[r²SCAN] ScHfCoZn in P4mm, collinear AFM, moments changing sign from one (001) plane to the next: calculated VBM–CBM gap = 0.00 eV
[rSCAN] MgFeIrSn in F-43m: magnetization M = 0.58 μB/atom
[HSE06] C15 UIr2: calculated VBM–CBM gap = 0.00 eV; vs lab value: band gap = 0 eV (a metal, no gap)
[HSE06] Cd4HgZnS6 in P3m1: calculated VBM–CBM gap = 1.75 eV
[BEEF-vdW] Ti3NbCo4 in R-3m: E_f = -0.28 eV atom⁻¹
[PBEsol] wurtzite SnC in P63mc: E_f = 0.75 eV atom⁻¹
[PBEsol+D3] BaSrCa2Bi2O in I4mm: E_f = -1.75 eV atom⁻¹
[PET-OMAD-S (machine-learned potential)] LiAlC in P63/mmc: lowest optical-branch frequency at the BZ center (negative for an imaginary mode) = -89.02 cm⁻¹
[LAK] Mo3Au in Pm-3n: cell volume per atom = 16.5 Å³ per atom
[HSE06] PdNiCuSn in Pmmm, +1.2% shear strain between [001] and [010]: lowest optical-branch frequency at the BZ center (negative for an imaginary mode) = 115.7 cm⁻¹
[PBEsol] Ba2ScNbO6 in Amm2: cell volume per atom = 13.9 Å³ per atom
[PET-OMat-S (machine-learned potential)] NbCo2Ag in Pm-3m: bulk modulus B_0 = 154 GPa
[r²SCAN] Ti6NiPt in Pm-3: density = 7.309 g cm⁻³, average distance from each atom to its closest neighbor = 2.518 Å, unit-cell edge length a = 4.972 Å, mean Ti-site bond distance (CN = 14) = 2.889 Å
[PET-MAD-S 1.6 (machine-learned potential)] Nb3Al2 in P4/mbm: E_f = -0.32 eV atom⁻¹
[r2SCAN+D3(BJ)] C18H10Cl2O2S2 in P-1, +1.5% [100] uniaxial strain, lateral dimensions fixed (remark: doubtful): m_e* = 5.29 m0
[evGW0@r2SCAN] SnO2 in I4/m: calculated VBM–CBM gap = 4.08 eV; vs lab value: SnO2 (tetragonal): band gap = 3.6 eV (bulk value)